1. Zr3Ni2Ru in P4/mmm: DFT (r2SCAN) formation energy from the elements -0.44 eV/atom
2. sodium manganese uranium sulfide (Na3Mn2US6) in C2/m, no. 12: DFT (r2SCAN) me* (9° from [101]) 5.9 m0, conduction-band effective mass along b 10 m0, me* (5° from [10−1]) 14 m0